Formula, Space group, System, Theory, Remark, Density of states within about 0.4 eV of the Fermi level [states/eV per atom]
Ti2Pt3, Cmcm, -, r²SCAN-L, -, 0.670
TiNbIr2SiGe, P3m1, 1/1 superlattice, r²SCAN+SOC, "doubtful: the cells may differ in a second way, such as a distortion that only some of them made, so their differences needn't come from the stated change", 0.427
NiSnBiSb, Pm, 1 + 1 superlattice, r2SCAN, -, 0.577
TaSi, Pnma, -, HSE06, -, 0.391
Ba3PtAu8, R-3m, -, MS1, -, 0.449
CaLaTeSe, P4mm, 2 + 2 superlattice, MVS, -, 0.384
Ni2N (dinickel nitride), Pnnm, -, MGGAC, -, 0.868
Sb (antimony), I4_1/amd, -, OFR2, -, 0.560